Calculated properties

crystal & symmetry & case & theory & remark & result \\
\hline
diffusion of the pair of substitutional Cu and a vacancy on Al sites along the Σ3 (112)[11̄0] symmetric tilt grain boundary in CsCl-type IrAl & - & - & r²SCAN & not checked against measurements & migration barrier (along [1-10]) 2.55 eV; migration barrier (along [11-1]) 3.30 eV; migration barrier in the easiest direction minus the bulk's -0.07 eV; migration barrier in the easiest direction minus the bulk's, plus the segregation energy 0.46 eV \\
ZrC & Fm3̄m & rhodium hopping between interstitial positions & PBEsol on r2SCAN geometries & not checked against measurements & migration barrier (in all three dimensions) 1.60 eV; solution energy at the highest saddle (against bulk Rh) 7.85 eV; energy of the true interstitial above the lowest form, where it takes a host atom's site 1.08 eV; migration barrier as a true interstitial, never resting on a host atom's site 0.53 eV \\